Calculations on Pd2Ni2SnGe (palladium nickel tin germanide) [C2/m] with SevenNet-0 (machine-learned potential) (remark: without LO-TO splitting) yield a highest Γ-point phonon frequency of 247 cm-1.